Formula & Symmetry & Case & Theory & Remark & Spin population summed over all Hf atoms [electrons] & Spin population summed over all O atoms [electrons] & Spin population summed over all S atoms [electrons] & Spin population summed over all Sr atoms [electrons] \\
\hline
monoclinic HfO2 & P21/c & S on O's site next to Sr on Hf's site, charge -1, spin 1/2, on the O site with 3 Hf at a mean 2.08 Å, about C1 symmetry & DD-PBE0 on HSE06 geometries & this charge is never the stable one & 0.00 & 0.41 & 0.57 & 0.02 \\